Calculations on interstitial H near the Al$_{2}$O$_{3}$/Ge(001) interface (4.6 Å into the amorphous Al2O3 from interface 1, the upper (001) face of Ge against Al2O3, bonded to 1 O at charge +1, bonded to 2 Al at charge -1) with r2SCAN meta-GGA (remark: one site in one model; shallow levels aren't counted; includes a wider rearrangement of the stack) yield a thermodynamically stable charge state across the entire band gap of Ge of 1 e.

With HSE06 hybrid DFT, we obtain for a Sb-substituted Ge dangling-bond site (two Ge and one O back-bonds) near the HfO$_{2}$/Ge(001) interface (0.3 Å inside the Ge from interface 2, where its bottom (001) surface meets HfO$_{2}$) (remark: one site in one model; shallow levels aren't counted) a thermodynamically stable charge state across the entire band gap of Ge of 0.00 e.

Calculations on interstitial H near the interface of pseudomorphic Ge on Si(001) (5.8 Å into the Ge from interface 1, bonded to 2 Ge at charge +1, bonded to 1 Ge at charge -1) with TASK (remark: one site in one model; shallow levels aren't counted) yield a thermodynamically stable charge state across the entire band gap of Ge of -1 e.